| Compound | Symmetry | Method | Remark | Result | experimental value |
|---|---|---|---|---|---|
| B1 baria | - | r²SCAN | doubtful: two programs disagree under PBEsol | mean linear thermal expansion coefficient at 300 K 14.38 10⁻⁶/K | linear thermal expansion coefficient = 17.8 10⁻⁶/K (B1, 293 to 1148 K) |
| cubic ZrAuGa | F-43m | SCAN+rVV10 | - | formation energy -0.86 eV per atom | - |